Calculated properties

compound & system & functional & remark & shift of the vacuum level by the adsorbate (relative to the adsorbate-free surface) [eV] \\
\hline
low-cristobalite SiO2 (101) facet carrying trimethylsilyloxy groups at 2.4/nm² and OH at 2.4/nm² & intact adsorbed ZrCl4, surface concentration Γ = 0.61 nm⁻² & r2SCAN on r2SCAN+rVV10 geometries & one of several forms of this termination & 0.46 \\
hydroxylated α-Al2O3(0001), with 15.3 bridging OH per nm² & intact adsorbed ZrCl4, coverage 0.73 per nm² & r2SCAN on r2SCAN+rVV10 geometries & - & 1.99 \\